WTi2MoC4 (R3m) by PBEsol → C33 541.2 GPa, C44 204.3 GPa, Poisson's ratio (Hill) 0.246, longitudinal sound speed in the polycrystalline material 8.129 km/s, aggregate shear-wave velocity V_S 4.718 km/s, Debye temperature from elastic constants 722.9 K